Simulation summary

| Formula | System | Functional | Remark | Average relative lattice constant change expected on relaxing the supercell [%] | Ratio of linear lattice strain to dopant concentration, ε/N [Å3] | Computed lattice-strain component of ΔE_g upon doping [eV] |
|---|---|---|---|---|---|---|
| F-43m phase of InP with Hg-for-In substitution at 6.25% of the In positions (doping level 1.2×10²¹ cm⁻³) | ordered array of charge-neutral dopants, undoped lattice constants from r2SCAN+rVV10 | r2SCAN | not checked against measurements | -0.064 | -0.52 | 0.011 |